First-principles data

B2GP-PLYP-D3(BJ)//ωB97X-D3(BJ) gives dissociative ionization of gaseous CF3CH2I into CH2ICF2 + F⁺ + 2 e⁻ by electron impact (parent molecule: 1,1,1-trifluoro-2-iodoethane) (remark: this method's mean absolute error is over its lab check's limit) a thermochemical threshold energy at 0 K of 22.45 eV.